First-principles data

We ran PBE on RhSr2O2S2 [#44] (uniaxial [001] strain of -0.75%) and found that its density of states within about 0.2 eV of the Fermi level is 0.467 states/eV per atom, its spin polarisation near the Fermi level is -54.58 %, its largest spin moment on one atom is 0.383 μB, its energy relative to the unstrained cell is 0.530 meV/atom and its uniaxial stress, positive in tension is -1.018 GPa.
When ZnO [F-43m] (-4.5% biaxial strain in the (110) plane, other dimensions held) is calculated with Tersoff (force field), the lowest optical phonon at the zone centre (negative if imaginary) is 698.9 cm⁻¹.
We ran PET-MAD-S 1.6+D3(BJ) (machine-learned potential) on Be2GaN2Cl [P-6m2] and found that its formation energy is -0.7 eV per atom.
We ran GFN1-xTB (tight binding) on Mo4SSe7 [#6] (uniaxial [100] strain of +1%) (remark: doubtful: it relaxed to a cell whose proportions differ from the given one's by over 8%) and found that its volume is 20 Å³ per atom.
When nickel disilicide [#225] is calculated with r²SCAN (remark: without LO-TO splitting), the highest zone-center phonon frequency is 334 cm⁻¹.
We ran PBE on the ruthenium iridium silicide RuIr3Si8 [#12] (remark: doubtful: it includes the strain energy of another functional's geometry) and found that its formation energy is -0.4 eV per atom.
We ran PBE on the copper indium gallium selenide Cu2InGaSe4 [#82] ((001) biaxial strain, ε = -1.5%) and found that its energy relative to the unstrained cell is 2.394 meV/atom and its mean in-plane stress, positive in tension is -1.025 GPa.
We ran PBE on the hafnium gallium nitride Hf4GaN3 [#194] and found that its volume is 14 Å³ per atom.